| crystal | space group | case | functional | remark | largest atomic spin magnetic moment [Bohr magnetons] |
|---|---|---|---|---|---|
| monoclinic CuBa$_{2}$P$_{2}$O$_{8}$ | C2/m, no. 12 | (001) facet, slab thickness = 13.2 Å | DFT-HSE06 | not the ground state | 0.768 |
| Cr$_{2}$TeO$_{6}$ | - | (001)-oriented film, approx. thickness 9 Å, Se instead of the outermost O | HSE12s | - | 2.713 |
| trigonal MnSrTeO$_{6}$ | P312, no. 149 | (11$\bar{2}$0) facet, slab thickness = 5.1 Å | DFT-PBEsol | - | 2.166 |
| monoclinic In$_{7}$P$_{2}$Sb$_{5}$ | Cm, no. 8 | neutral point defect V$_{In}$ (site 7 of 7), 42-atom host supercell | TM | - | 0.289 |